[PBEsol] Al3N2As [P3m1]: cell volume per atom = 14 Å^3/atom
[PBE] HfGeO4 [F-43m] (remark: doubtful): average distance from each atom to its closest neighbor = 1.782 Å, average distance between Ge and its 4 nearest neighbours = 1.751 Å